Computed values

[r2SCAN+rVV10] (001) orthorhombic NiGe surface, without spin polarization: work function = 4.61 eV
[r2SCAN] (310) Ru2O5 surface (C2/c): work function = 6.17 eV
[r2SCAN] (100) AlPd5Mg2 surface (Pbam): work function = 4.09 eV
[r2SCAN] (221) A15 GaNb3 surface: work function = 3.91 eV
[r2SCAN] MnPd3Ge2 (Pmc21), (110) surface: work function = 4.30 eV
[r2SCAN] Mg3Nb6O11 (P-3m1), (0001) surface: work function = 3.20 eV
[r2SCAN] (001) YSiH surface (Cmcm): work function = 3.44 eV
[r2SCAN] (0001) hexagonal NbSi2 surface: work function = 4.03 eV; vs experiment: NbSi2 (P6222): work function 4.2 eV
[r2SCAN+rVV10] ZnAl2Si (P4/mmm), (221) surface: work function = 4.32 eV
[r2SCAN] YAgSb2 (P4/nmm), (113) surface: work function = 4.21 eV
[r2SCAN] (100) Rh7Sr2P6 surface (P-421m): work function = 4.11 eV
[r2SCAN] NbRhSb (Pnma), (100) surface: work function = 4.21 eV
[r2SCAN] (100) Pd4SrSi2 surface (P42/mnm): work function = 2.60 eV
[r2SCAN] LaPt2B2C (I4/mmm), (112) surface: work function = 3.73 eV
[r2SCAN] KNi2Ga9 (P-62m), (10-10) surface, no spin: work function = 3.50 eV
[r2SCAN] (221) Nb2C surface (Pbcn): work function = 3.07 eV
[r2SCAN] (110) TlEr3N surface (Pm-3m): work function = 2.87 eV
[r2SCAN] Fe3Ge2 (R-3m), (10-11) surface: work function = 4.63 eV
[r2SCAN] (11-21) Ir3Ni2Tb surface (P6/mmm), without spin polarization: work function = 4.66 eV
[r2SCAN] (110) Zr4ScN4 surface (I4/m): work function = 2.65 eV
[r2SCAN] (120) Au3Sr2As surface (Imm2): work function = 3.29 eV
[r2SCAN] (211) InAg2Mg surface (Fm-3m): work function = 4.06 eV
[r2SCAN] Ca2La2In2N (I4/mmm), (001) surface: work function = 2.88 eV
[r2SCAN+rVV10] (100) Ag5Te3 surface (I4/mcm): work function = 4.69 eV
[r2SCAN] (110) SnSc3B surface (Pm-3m): work function = 2.48 eV
[r2SCAN] (100) PbCa2Ge2 surface (P4/mbm): work function = 3.03 eV
[r2SCAN+rVV10] pilsenite (Bi4Te3) (R-3m), (10-14)-oriented surface: work function = 4.38 eV
[r2SCAN] (011) ZnNi2Sc2 surface (Immm), without spin polarization: work function = 3.38 eV
[r2SCAN] (100) VTa5 surface (Cmmm): work function = 4.74 eV
[r2SCAN] (001) Zn2PtCa3 surface (Pnma): work function = 3.02 eV
[r2SCAN] (151) TiGeSi surface (Cmcm): work function = 4.41 eV
[r2SCAN] (110) PtHo surface (Cmcm): work function = 2.56 eV